At the LDA level, N1 O1 S2 U2 (No. 115) (compare: mixture) shows a computed band gap in LDA of 0.00 eV.
According to LDA, WB3P5 (P63mc) (compare: mixture) has a computed band gap in LDA of 0.63 eV.
According to LDA, As1 Cd1 K1 (No. 194) (compare: structure) has a computed band gap in LDA of 0.00 eV.
According to LDA, Be1 O4 Sc1 Y1 (No. 62) (compare: mixture) has a computed band gap in LDA of 4.36 eV.